Simulation summary

crystal & space group & functional & remark & formation energy [eV per atom] & observed \\
\hline
Pt$_4$AgTi$_4$Cu & Pmm2, No. 25 & BLYP & doubtful: it includes the strain energy of another functional's geometry & -0.59 & - \\
BiSF & P6$_3$mc, No. 186 & DFT-HSE06 & doubtful: it includes the strain energy of another functional's geometry & -1.23 & - \\
TiNiGe & P-62m & DFT-PBEsol & - & -0.72 & - \\
CsSrSb$_2$As$_2$ & Pm, No. 6 & DFT-HSE06 & doubtful: it includes the strain energy of another functional's geometry & -0.54 & - \\
TaRh2Al3 & P4mm & rSCAN & doubtful: it includes the strain energy of another functional's geometry & -0.73 & - \\
Ta$_4$Mo$_3$ & P6/mmm, No. 191 & DFT (LDA) & - & 0.01 & - \\
MgLa$_3$Y$_2$ & P4/mmm, No. 123 & OFR2 & - & 0.00 & - \\
ZnAl2O4 & Cmcm & PBEsol+D3 & doubtful: it includes the strain energy of another functional's geometry & -2.70 & ZnAl2O4 (gahnite, Fd-3m): formation enthalpy -493.6 kcal/mol (298 K) \\
BSiSbN4 & R3 & MACE-MPA-0 (machine-learned potential) & - & -0.41 & - \\
CGe$_2$Si$_2$ & R3m, No. 160 & DFT-HSE06 & doubtful: it includes the strain energy of another functional's geometry & 0.44 & - \\
CePdGa6 & P4/mmm & DFT-PBEsol & - & -0.50 & - \\
TaTi$_2$N$_3$ & P31m, No. 157 & DFT-PBEsol & - & -1.22 & - \\